{"formula": "Zn₀.₁₂₅Ge₀.₈₇₅Se", "sg": "Pnma, orthorhombic", "case": "random solid solution", "xc": "r2SCAN+rVV10", "mixing enthalpy [meV/atom]": 30.5, "regular-solution coefficient of the mixing energy [eV per shared site]": 0.557, "crystal density [g/cm³]": 5.18, "excess volume over the linear Vegard interpolation between end members [%]": 1.1}
{"formula": "Co₁.₅Ni₁.₅B", "sg": "Pnma, orthorhombic", "case": "random solid solution", "xc": "r2SCAN", "mixing enthalpy [meV/atom]": 21.6, "regular-solution coefficient of the mixing energy [eV per shared site]": 0.115, "total spin moment per atom [μB/atom]": 0.62, "crystal density [g/cm³]": 8.40, "excess volume over the linear Vegard interpolation between end members [%]": 0.7}
{"formula": "Hf₀.₀₅₁W₀.₉₄₉S₂", "sg": "R3m, rhombohedral", "case": "random solid solution", "xc": "r2SCAN+rVV10", "remark": "The semilocal gap was 0.12 eV narrower at other k-points than at the end members' valleys, so the gap is too wide by about that", "mixing enthalpy [meV/atom]": 16.1, "regular-solution coefficient of the mixing energy [eV per shared site]": 0.994, "crystal density [g/cm³]": 7.54, "excess volume over the linear Vegard interpolation between end members [%]": -0.7}
{"formula": "YCr₀.₇₅Ti₀.₂₅O₃", "sg": "Pnma, orthorhombic", "case": "random solid solution", "xc": "r2SCAN+U", "mixing enthalpy [meV/atom]": 3.6, "regular-solution coefficient of the mixing energy [eV per shared site]": 0.095, "total spin moment per atom [μB/atom]": 0.00, "crystal density [g/cm³]": 5.61, "excess volume over the linear Vegard interpolation between end members [%]": 0.0}
{"formula": "Zr₀.₉Ti₀.₁S₃", "sg": "P2₁/m, monoclinic", "case": "random solid solution", "xc": "r2SCAN+rVV10", "mixing enthalpy [meV/atom]": 3.0, "regular-solution coefficient of the mixing energy [eV per shared site]": 0.135, "crystal density [g/cm³]": 3.67, "excess volume over the linear Vegard interpolation between end members [%]": 0.2}
{"formula": "FePd0.25Ni0.75", "sg": "P4/mmm", "case": "random alloy", "xc": "r2SCAN", "mixing enthalpy [meV/atom]": 20.6, "regular-solution coefficient of the mixing energy [eV per shared site]": 0.220, "total spin moment per atom [μB/atom]": 1.76, "crystal density [g/cm³]": 8.88, "excess volume over the linear Vegard interpolation between end members [%]": 0.6}
{"formula": "MgCr₀.₅Ti₁.₅O₄", "sg": "P1, triclinic", "case": "random solid solution", "xc": "r2SCAN+U", "mixing enthalpy [meV/atom]": 6.8, "regular-solution coefficient of the mixing energy [eV per shared site]": 0.127, "crystal density [g/cm³]": 4.02, "excess volume over the linear Vegard interpolation between end members [%]": -0.2}
{"formula": "Cu₂Zn₀.₂₅Mn₀.₇₅SiSe₄", "sg": "Pmn2₁, orthorhombic", "case": "random solid solution", "xc": "r2SCAN", "mixing enthalpy [meV/atom]": 0.4, "regular-solution coefficient of the mixing energy [eV per shared site]": 0.015, "total spin moment per atom [μB/atom]": 0.00, "crystal density [g/cm³]": 5.09, "excess volume over the linear Vegard interpolation between end members [%]": -0.1}